First-principles data

formula  case  method  length of the new H-Mo bond in the product [Å]  length of the new O-Si bond in the product [Å]
Si(100)-(2×1), with one H on each dimer atom  reaction Si-H* + MoOF4 → Si-(MoOF4·H)*, 1.18 nm² cell  r2SCAN+rVV10  1.70  1.69